Formula; Symmetry; System; Functional; Remark; Result
BiInSn6Te8; #131; -; r2SCAN meta-GGA; -; volume 32.4 Å³ per atom
Ti3W3Be4Si2(001); #38; -; r2SCAN meta-GGA; -; surface energy 3.19 J/m²
CsBaMnCrN4; #57; -; r2SCAN meta-GGA; -; net moment 0.00 μB per atom
Ba3NiC6; #176; -; HSE06 hybrid DFT; -; computed band gap 1.27 eV
RaZn7Sc16O32; #215; -; r²SCANh; -; volume 12.2 Å³ per atom
MgTi8O6(001); #10; -; r2SCAN meta-GGA; -; work function 4.35 eV
Ca2Hf7O16; #163; -; r2SCAN meta-GGA; -; "depth of the self-trapped electron's level 2.31 eV; electron self-trapping energy 1.07 eV; depth of the level of an electron self-trapped on Hf 2.31 eV"
BaZr2Ir3PtAl2(001); #129; -; r2SCAN meta-GGA; -; surface energy 0.20 J/m²
PtAs2; Pa-3; -; DFT (PBEsol); -; "shear modulus 92 GPa; Young's modulus 231 GPa"
Ag; #12; NM calculation; r²SCAN+rVV10; -; energy of formation 0.08 eV per atom
Mo13N24(0001); #166; -; r²SCAN+rVV10; -; surface energy 2.23 J/m²
MnP-type RhGe(001); -; -; r2SCAN meta-GGA; -; work function 4.55 eV
Sr2CoSb2; #122; -; r²SCAN+rVV10; -; volume 30.3 Å³ per atom
TlMg15ScSi7O32; Cm; -; r²SCAN0; -; volume 9.6 Å³ per atom
Ta2Co2GaSb; P-4m2; -; r²SCAN+rVV10; -; bulk modulus 193 GPa
Ca7Zn8Os(CO3)16; R-3; -; the study of doping limits (r²SCAN, against HSE06's band edges); -; n-type doping limit below the conduction-band bottom 3.98 eV
Ca2Ta2O7; Fd-3m; (110) surface; r²SCAN+rVV10; -; surface energy 1.62 J/m²
ordered W0.5Mo0.5Se1.5S0.5; #164; -; HSE06+D3; -; volume 18.3 Å³ per atom
BaZrSeS2; #62; -; r²SCAN+rVV10; -; volume 25.9 Å³ per atom
ordered Ba1.5Sr0.5CaMoO6(111); #115; -; r2SCAN meta-GGA; -; surface energy 1.02 J/m²
Ta2AuB(010); #63; -; r2SCAN meta-GGA; on (010), next to Au and Ta; energy of H2O's fragments side by side in r2SCAN -0.38 eV
AlF3; #191; -; r2SCAN meta-GGA; -; "shear modulus 63 GPa; Young's modulus 159 GPa"
NaNiVO4; Imma; -; r2SCAN meta-GGA; -; net moment 0.00 μB per atom
TaPd2; #139; -; DFT-LDA; -; "density 14.37 g/cm³; energy above competing phases 33 meV/atom; states at Fermi level 0.49 per eV per atom"